Calculations on GeTa$_{2}$O$_{6}$ (space group C2/c) with DFT-HSE06 yield a calculated E$_{g}$^dir of 3.41 eV and a calculated energy gap including spin-orbit interaction of 3.34 eV.